Simulation summary

Crystal & Case & Method & Remark & Transition-state energy referenced to the vapour-phase reactant [eV] \\
\hline
elementary step HCOOH* ⟶ HCOO* + H* on a Ru(0001) surface precovered with trimethylenemethane, C(CH2)3, at 2.9 nm⁻² & 1.02 nm² cell, tmm: trimethylenemethane & optB88-vdW//rev-vdW-DF2 & the same calculation in rev-vdW-DF2 missed its lab check on clean surfaces' barriers; the barrier may be too high, as the path starts above the reactants' lowest state; any barrier to entering the layer is left out & -0.04 \\
elementary step H2O2* → 2 OH* on an Ir(111) slab with 1.9 EtCp/nm² precoverage & surface cell area 1.61 nm² & r2SCAN+rVV10//rev-vdW-DF2 & the same calculation in rev-vdW-DF2 missed its lab check on clean surfaces' barriers; any barrier to entering the layer is left out & -0.82 \\
surface reaction AlI3* → AlI2* + I* over Al3Sc(111) (Al/Sc termination) at an acac coverage of 2.5 per nm² & 2.03 nm² cell, acac: acetylacetonate & rev-vdW-DF2 & this method missed its lab check on clean surfaces' barriers; the layer rearranges into a higher form than its reference, and a lower one may exist; any barrier to entering the layer is left out & -1.54 \\
reaction Mo(N(CH3)2)4* → Mo(CH3NCH2)(N(CH3)2)3* + H* on Mo(110) precovered with 9.1 CO per nm² & surface cell area 1.75 nm² & RPBE//rev-vdW-DF2 & any barrier to entering the layer is left out & 0.44 \\